Computed values

* cubic HfZrAl4 (space group F-43m): PET-MAD-S 1.6 (machine-learned potential) G_H 97.87 GPa, VRH-averaged elastic modulus E 229.3 GPa, elastic stiffness c11 257.8 GPa, elastic stiffness c12 45.71 GPa, elastic stiffness c44 92.75 GPa, Poisson's ratio (Voigt–Reuss–Hill average) 0.172
* PtS-type platinum monoxide: r²SCAN G_H 43.27 GPa, VRH-averaged elastic modulus E 121.5 GPa, elastic stiffness c11 280.6 GPa, elastic stiffness c12 132.3 GPa, elastic stiffness c13 189.3 GPa, elastic stiffness c33 363.8 GPa
* orthorhombic CoCuAl2 (space group Pmc21): PET-OMat-S (machine-learned potential) G_H 49.89 GPa, VRH-averaged elastic modulus E 132.9 GPa, Poisson's ratio (Voigt–Reuss–Hill average) 0.332, longitudinal sound velocity v_l (polycrystalline) 5.867 km/s, shear sound speed (polycrystalline) 2.943 km/s, elastic-constant Debye temperature T_D 421.0 K
* rhombohedral In8PAs7 (space group R3m): PET-OMat-S (machine-learned potential) G_H 26.44 GPa, VRH-averaged elastic modulus E 67.29 GPa, elastic stiffness c11 89.64 GPa, elastic stiffness c12 31.88 GPa, elastic stiffness c13 25.91 GPa, elastic stiffness c33 97.04 GPa
* orthorhombic Ti4AuAg (space group Cmmm): EAM (force field) (remark: doubtful: it relaxed to a cell whose proportions differ from the given one's by over 8%) G_H 29.22 GPa, VRH-averaged elastic modulus E 80.17 GPa, Poisson's ratio (Voigt–Reuss–Hill average) 0.372, longitudinal sound velocity v_l (polycrystalline) 4.322 km/s, shear sound speed (polycrystalline) 1.952 km/s, elastic-constant Debye temperature T_D 250.4 K
* monoclinic AlIn3S2Se4 (space group Cm): GGA-PBEsol G_H 8.31 GPa, VRH-averaged elastic modulus E 21.86 GPa, Poisson's ratio (Voigt–Reuss–Hill average) 0.315, longitudinal sound velocity v_l (polycrystalline) 2.788 km/s, shear sound speed (polycrystalline) 1.448 km/s
* rhombohedral In2Al5P7 (space group R3m): PET-MAD-S 1.6 (machine-learned potential) G_H 40.55 GPa, VRH-averaged elastic modulus E 103.0 GPa, elastic stiffness c11 136.1 GPa, elastic stiffness c12 47.90 GPa, elastic stiffness c13 38.77 GPa, elastic stiffness c33 151.1 GPa
* Nb3Ir5 (space group Amm2): MACE-MPA-0 (machine-learned potential) G_H 122.7 GPa, VRH-averaged elastic modulus E 324.1 GPa, Poisson's ratio (Voigt–Reuss–Hill average) 0.321, longitudinal sound velocity v_l (polycrystalline) 5.307 km/s, shear sound speed (polycrystalline) 2.727 km/s, elastic-constant Debye temperature T_D 363.9 K